Computed values

Calculations on F at a vacancy trap on the C sublattice of titanium(IV) carbide (Fm-3m) with r2SCAN+rVV10 on rescaled r2SCAN geometries (remark: not checked against measurements) yield a base-10 logarithm of the number of vacancies per host atom needed to bind half of the fluorine atoms at 100 °C of -51.6, a base-10 logarithm of the number of vacancies per host atom needed to bind half of the fluorine atoms at 400 °C of -28.4 and a base-10 logarithm of the number of vacancies per host atom needed to bind half of the fluorine atoms at 800 °C of -17.6.
Calculations on F at a vacancy trap on the O sublattice of ruthenium oxide (P4_2/mnm) with PBEsol on rescaled r2SCAN geometries (remark: not checked against measurements; run without spin, though r2SCAN would give the crystal moments) yield a base-10 logarithm of the number of vacancies per host atom needed to bind half of the fluorine atoms at 100 °C of -79.8, a base-10 logarithm of the number of vacancies per host atom needed to bind half of the fluorine atoms at 400 °C of -44.0 and a base-10 logarithm of the number of vacancies per host atom needed to bind half of the fluorine atoms at 800 °C of -27.4.
With DFT-r2SCAN, we obtain for F at a vacancy trap on the Ta sublattice of TaTiN2 (I4_1/amd) (remark: not checked against measurements; the real crystal is probably full of vacancies, unlike this ideal one; the lone vacancy reconstructs, with one Ti atom moved from its own site to a site of Ta) a base-10 logarithm of the number of vacancies per host atom needed to bind half of the fluorine atoms at 100 °C of -20.3, a base-10 logarithm of the number of vacancies per host atom needed to bind half of the fluorine atoms at 400 °C of -11.2 and a base-10 logarithm of the number of vacancies per host atom needed to bind half of the fluorine atoms at 800 °C of -7.0.